Calculated properties

With r2SCAN+rVV10, we obtain for the reaction TiCl4 → TiCl3* + Cl* (dissociative adsorption) on monolayer MoS2, with one top S in 16 missing (in-plane supercell area 1.40 nm²) (remark: not checked against measurements) an E_ads of the unreacted molecule (negative = bound) of -0.48 eV and an energy of the product at the best site found, relative to the separated reactants of 0.11 eV.

With r2SCAN ΔSCF on r2SCAN+rVV10 geometries, we obtain for a surface Ti atom (bonded to 6 O; 1.5 Å below the adsorbate-free surface's top heavy atom) beside intact adsorbed SiF4 on hydroxylated anatase TiO2(001) slab with 4.7 terminally bound OH per nm² of surface (at a coverage of 0.78/nm²) (remark: its lab check passed, but had no case like this; the real surface's full reconstruction is left out; less sure for a transition metal in a compound) a ΔEB(Ti 2p3/2) relative to the substrate line of -0.05 eV, a Ti 2p3/2 initial-state shift vs. the substrate line of -0.34 eV and a Ti 2p3/2 final-state shift vs. the substrate line of 0.29 eV.

With DFT (PBEsol), we obtain for the Sn monomer on monolayer WSe2 (remark: the same calculation in r2SCAN+rVV10 missed its lab check on metal adatoms) an adsorption energy relative to the free atom (negative = bound) of -0.989 eV.

Calculations on iodine transfer from adsorbed SiFI2 to the Si-terminated HfSi(210) surface (b < c < a setting) to form adsorbed SiFI with optB88-vdW//rev-vdW-DF2 (remark: the same calculation in rev-vdW-DF2 missed its lab check) yield an activation energy (Ea) relative to the adsorbed reactant state of 0.08 eV.

With DFT (r2SCAN), we obtain for the Mg-P pair (Mg_Si–P_C) in 4H-SiC (4H polytype, charge 0, Cs but nearly C3v symmetry, local vibrational mode: the 4th highest of 4, mostly of atoms other than the defect's Mg, in a phonon gap) (remark: its lab check passed, but had no case like this) a ²⁴Mg → ²⁶Mg isotope shift of the harmonic frequency (defect Mg atom substituted) of -1.3 cm⁻¹.

With rev-vdW-DF2, we obtain for CH3NCH2 adsorbed on Co/Si-terminated CoSi2(110) (remark: this method missed its lab check) an adsorption energy, with more negative values meaning stronger binding of -1.89 eV and a formation energy referenced to gas-phase CH4, NH3 and H2 of 1.21 eV.

Calculations on the Fe-Be pair (Fe_Ga–Be_i) in wurtzite GaN (charge +2, Cs symmetry, local vibrational mode: the 2nd highest of 5) with RPBE at r2SCAN's lattice yield a harmonic frequency ω of 819 cm⁻¹.

With r2SCAN on r2SCAN+rVV10 geometries, we obtain for one H2O molecule in amorphous GeO2 (remark: not checked against measurements; a learned potential made the glass) an insertion energy at the most favorable site (from the gas phase, negative when bound, median across 5 cells) of -0.74 eV.

Calculations on a Mg-for-Sc substitution (Mg_Sc) in cubic Sc2O3 (Ia-3) (Sc site with 6 O ligands, mean bond length 2.12 Å, net spin moment 1 μB when the charge is 0 and 0 μB when it is -1, metastable geometry at charge -1) with HISS (remark: the same atoms are lower as another defect; such values missed their lab check) yield a classical (Franck-Condon) emission energy for radiative electron capture at charge 0 of 3.78 eV and an E_abs for hole photoemission to the valence band from q = 0 (vertical) of 2.87 eV.

With LAK on r2SCAN geometries, we obtain for a Ga atom (with a share of the trapped electrons; neighbours O at 1.87, 1.89 and 1.95 Å; nearest metal Ga at 2.43 Å; 1.6 Å from the defect) at an O vacancy holding one H (charge -1; as H on metal; the missing O was bonded to 3 Ga and 1 Zn; nearest metals Ga at 1.6 Å, Ga at 1.7 Å, Ga at 2.3 Å, Zn at 2.6 Å and Ga at 3.4 Å) in a-GaZnO (Ga:Zn = 5:1) (remark: such values missed their lab check; a learned potential made the glass; metals trap two of the electrons) a ⁷¹Ga quadrupole coupling constant (C_Q) of 28.0 MHz and an asymmetry parameter of the nuclear quadrupole interaction of 0.51.

With LAK on r2SCAN geometries, we obtain for an O atom (bonded to 1 Ga and 3 Zn at 1.89 to 2.23 Å) in a-GaZnO (Ga:Zn = 1:5) (melt-quench model no. 3, without defects) (remark: such values missed their lab check; a learned potential made the glass) a ¹⁷O quadrupole coupling constant (C_Q) of 2.36 MHz.

Calculations on an O atom (bonded to 1 In and 2 Ga; 3.59 Å from the defect) at interstitial H (charge +1; as a hydroxyl; nearest metals Ga at 2.3 Å, Ga at 2.6 Å, In at 2.7 Å, Zn at 3.0 Å and Ga at 3.2 Å) in In-Ga-Zn oxide (amorphous, 1:4:1 metal atomic ratio) with LAK on r2SCAN geometries (remark: such values missed their lab check; a learned potential made the glass) yield a ¹⁷O quadrupole coupling constant (C_Q) of 4.79 MHz.

Calculations on an O atom (bonded to C; O-C 1.18 Å; one of 4 alike) of intact adsorbed dicobalt hexacarbonyl tert-butylacetylene on bare Ir(111) surface (at a coverage of 0.63/nm²) with r2SCAN ΔSCF on r2SCAN+rVV10 geometries (remark: its lab check passed, but had no case like this; partly dissociated, with a bond stretched by over 18%; at best metastable, as a reacted form is lower) yield an O 1s binding energy (referenced to the Fermi level, calibrated to one measured line) of 530.94 eV.

With HISS, we obtain for a Ga dangling bond (backed by three N) near the interface of SiO2 on the polar faces of Al0.25Ga0.75N (0.6 Å into the Al0.25Ga0.75N from interface 1, the metal face, (0001), of Al0.25Ga0.75N against SiO2, total charge 0, reaction: among the atoms of Ga-H + HF, a step that breaks Ga-H and F-H and forms Al-F and H-H) (remark: one path at one site in one model; a more direct path may be much lower; an end point may not be fully relaxed; not checked against measurements) a reverse barrier of 0.58 eV.

Calculations on SiH3Cl* → SiH2Cl* + H* over Ni-terminated δ-Ni2Si(100) (axes b < a < c) in the presence of 13.4 Si per nm² (slab cell with a surface area of 1.05 nm²) with harmonic transition-state theory on r2SCAN+rVV10//rev-vdW-DF2 (remark: the same calculation in rev-vdW-DF2 missed its lab check on clean surfaces' barriers; the surface itself rearranges) yield a log10 of the rate constant of the forward reaction in s⁻¹ at 200 °C of 7.7, a log10 of the rate constant of the forward reaction in s⁻¹ at 300 °C of 8.4, a log10 of the rate constant of the forward reaction in s⁻¹ at 400 °C of 8.9, a log10(k_rev/s⁻¹) at 300 °C, per site at unit coverages of -6.5 and a log10 of the reactive sticking probability at 300 °C of -3.3.

Calculations on PH2 adsorbed on Al-terminated Ni2Al3(10-11) with r2SCAN+rVV10//rev-vdW-DF2 (remark: the same calculation in rev-vdW-DF2 missed its lab check) yield a formation energy referenced to gas-phase PH3 and H2 of -1.56 eV.